First-principles data

Calculations on the hydrogen–magnesium complex (H$_{i}$–Mg$_{Si}$) in β-silicon nitride (charge -1, C1 symmetry, local vibrational mode: the highest of 3 found about its light atoms, mainly a stretch of N-H) with RPBE at r²SCAN's lattice (remark: further local modes may be missing; rough, as the stretch pulls hard on its neighbours) yield an ω$_{harm}$ of 2868 cm-1.
With r²SCAN+rVV10, we obtain for a loss peak (mostly the Si-H stretch of SiH bonded to three Si) in the infrared difference spectrum (after less before, reacting groups only, field normal to the surface, 20 cm-1 line width) of the step H* + H* → H2(g) (at neighbouring atoms of two dimers in one row (Si-H and Ge-H)) on otherwise bare Si(001)-2×1 (cell covering 2.4 square nanometres) (remark: the product may have lower forms) a harmonic vibrational wavenumber ν̃ of 2164 cm-1.
Calculations on the band of the wag of NH2 bonded to Ga (mixed with the rock of NH2 bonded to Ga; the highest in wavenumber of 3 such; 6 modes per cell) on GaN(0001) surface with 75% of the surface Ga sites terminated by NH$_{2}$ and 25% by NH$_{3}$ (cell covering 1.0 square nanometres) with r²SCAN+rVV10 (remark: the slab has an unscreened polarization field) yield an intensity-weighted band centre (harmonic) of 766 cm-1 and a ν̃_harm with H replaced by ²H of 588 cm-1.
Calculations on gaseous PI2⁺ (singlet, cation of: phosphorus diiodide) with ωB97X-D3(BJ) yield a harm. freq. (mode 1/3, ascending) of 112 cm-1, a harm. freq. (mode 2/3, ascending) of 419 cm-1 and a harm. freq. (mode 3/3, ascending) of 465 cm-1.
Calculations on the fluorine–phosphorus complex (F$_{i}$–P$_{Ge}$) in diamond-cubic germanium (at the measured lattice, charge 0, C3v symmetry, local vibrational mode: the 2nd highest of 2, shared by the defect's F and P) with r²SCAN (remark: the cell may be too small) yield an ω$_{harm}$ of 313 cm-1 and an ω$_{harm}$ (64-site cell, 1 k-point) of 310 cm-1.
Calculations on O on C's site next to interstitial O in 4H-SiC (P63mc) (4H polytype, charge +2, Cs symmetry, local vibrational mode: the highest of 2, an asymmetric C-O-Si stretch) with RPBE at r²SCAN's lattice yield an ω$_{harm}$ of 1128 cm-1.
With ωB97X-D3(BJ), we obtain for gaseous POBr2⁻ (singlet, anion of: dibromooxophosphorus) a harm. freq. (mode 1/6, ascending) of 92 cm-1, a harm. freq. (mode 2/6, ascending) of 180 cm-1, a harm. freq. (mode 3/6, ascending) of 228 cm-1, a harm. freq. (mode 4/6, ascending) of 331 cm-1, a harm. freq. (mode 5/6, ascending) of 381 cm-1 and a harm. freq. (mode 6/6, ascending) of 1248 cm-1.
Calculations on the carbon–arsenic complex (C$_{i}$–As$_{C}$) in carbon (C) (Fd-3m) (charge 0, Cs symmetry, local vibrational mode: the highest of 4 found about its light atoms, mainly a stretch of C-C) with PBEsol at r²SCAN's lattice (remark: the defect's name may not fit its relaxed structure; the defect has a further local mode, which wasn't calculated) yield an ω$_{harm}$ of 1816 cm-1.